DFT results

## iPrOH adsorbed on bare monoclinic HfO2(001), coverage 0.95 × 10¹⁴ cm⁻², molecular state
r2SCAN+rVV10 results
remark: the surface is metastable, as it has a lower form; at best metastable, as a reacted form is lower in r2SCAN+rVV10; a bond of the surface opens
shortest bond from adsorbate O to surface Hf: 2.17 Å
closest H···O hydrogen-bonding contact from adsorbate O-H to the acceptor O: 1.58 Å
largest O-H bond length change upon adsorption: 0.072 Å
largest C-O bond length change upon adsorption: 0.043 Å